We ran PBEsol on substitutional Re on the Ca site (Re_Ca) in davemaoite (CaSiO3) [Pm-3m] (1/7 substitution) and found that its total magnetic moment per cell is 5 μB.
When a neutral Ag-site vacancy (V_Ag) in FrAg2CuSe2 [C2/m] (cell size N_atoms = 24) is calculated with PBEsol (remark: doubtful), the total magnetic moment per cell is 0.336 μB and the maximum local spin moment is 0.052 μB.